Simulation summary

When the reaction MoCl4* + H2 → MoHCl3* + HCl on N-bound MoCl4 fragment from the reaction of MoCl5 with surface N-H (byproduct HCl) on amorphous Si3N4 having 4.3 NH2 and 4.3 NH per nm² (1.16 nm² cell, gas at 10 Pa) is calculated with transition-state theory on r²SCAN+rVV10 (remark: not checked against measurements; its edge-sharing tetrahedra may be unusually reactive; one patch of a glass that a learned potential made; the adsorbed by-product has given its proton to another atom; the precursor's own reaction is doubtful; the slab has a lower form), the base-10 logarithm of the reverse rate coefficient in s⁻¹ at 250 °C is 9.5, the Ea,des of the gaseous product at 250 °C (Arrhenius) is 0.27 eV, the base-10 logarithm of the Arrhenius A factor for release of the gaseous product from the surface, in s⁻¹, at 250 °C is 15.5 and the log10 k in s⁻¹ for the product desorption step at 250 °C is 12.9.